First-principles data

| crystal | symmetry | case | theory | remark | effective mass of electrons [m_e] |
|---|---|---|---|---|---|
| mercury zinc sulfide Hg₃Zn₅S₈ | #156 | - | AM05 | - | 0.10 |
| GeZr2O6 | C2 | +1.5% uniaxial strain along [001] | mBJ | - | 2.01 |
| gallium indium nitride Ga₃InN₄ | #8 | - | WC | - | 0.12 |
| cubic calcium zirconate | #221 | - | DFT-PBEsol | - | 0.50 |
| La₂Ti₂O₇ (lanthanum dititanate) | #36 | - | rev-vdW-DF2 | - | 1.60 |
| zirconium titanium oxide ZrTi₃O₈ | #21 | +2.4% biaxial strain in the (010) plane, other dimensions held | PW91 | - | 0.69 |
| In2GaAl2Sb5 | Cm | -4.5% biaxial strain in the (001) plane | rSCAN | - | 0.15 |
| CsRbAu₂ intermetallic | #123 | - | DFT-r2SCAN | doubtful | 0.28 |
| LiSrHfBiO₆ | #216 | - | DFT-PBE | - | 0.37 |
| La2NAs | P3m1 | - | DFT-r2SCAN | - | 0.37 |
| tungsten molybdenum oxide WMoO₆ | - | ultrathin sheet, +1% biaxial strain in its plane | DFT-r2SCAN | - | 0.62 |
| YScGaN3 | P3m1 | +1.5% biaxial strain in the (0001) plane, other dimensions held | DFT-PBE | - | 0.39 |
| Sr2MgWO6 | I4/m | - | DFT-PBEsol | - | 1.18 |
| lead titanium bromide PbTiBr₆ | - | ultrathin sheet, +1.6% uniaxial strain along a shortest lattice vector | DFT (LDA) | doubtful | 2.24 |
| YNbO₄ (yttrium niobate) | #4 | - | DFT-r2SCAN | doubtful | 1.73 |
| half-Heusler ThPtSn | - | - | DFT-PBEsol | - | 0.31 |
| strontium zirconium titanium oxide Sr₂ZrTiO₆ | #87 | +3% biaxial strain in the (110) plane, other dimensions held | DFT-PBE | doubtful | 0.84 |
| Al₄P₃Sb | #8 | +3.6% shear strain between [010] and [001] | DFT-r2SCAN | - | 0.33 |
| W₂S₃Se | #156 | - | PBE+D3(BJ) | - | 0.50 |
| SnSeS | P1 | +0.5% biaxial strain in the (001) plane | DFT (LDA) | - | 0.27 |
| barium lanthanum tantalum oxide Ba₂LaTaO₆ | #12 | +2% biaxial strain in the (001) plane, other dimensions held | RPBE | doubtful | 0.79 |
| barium strontium hafnium oxide BaSrHf₂O₆ | #123 | - | DFT-r2SCAN | - | 0.48 |
| magnesium indium vanadium oxide Mg₂InVO₆ | #9 | - | DFT-PBE | doubtful | 5.04 |
| tin zirconium selenide SnZrSe₄ | #82 | +3% biaxial strain in the (001) plane, other dimensions held | GLLB-SC | - | 0.61 |
| SnSi₄C₇ | #174 | - | PBE+D3(BJ) | doubtful: the gap is so narrow that the bands may be inverted | 0.05 |
| hexagonal sodium antimonide | #194 | - | rSCAN | - | 0.11 |
| TiGeSi2N4O2 | P1 | -1% uniaxial strain along [010] | DFT (LDA) | doubtful | 1.34 |
| LiAlSbNbO₆ | #6 | - | DFT-PBEsol | doubtful | 1.89 |
| BPO₄ (boron phosphate) | #23 | +3% uniaxial strain along [100] | PBE+D3(BJ) | - | 0.59 |
| Ba₄AlGa₃Si₄H₄ | #156 | - | optB88-vdW | - | 0.29 |
| Bi₂IBr | #8 | - | PBE+D3(BJ) | - | 0.23 |
| indium gallium oxide InGaO₃ | #161 | - | AM05 | - | 0.18 |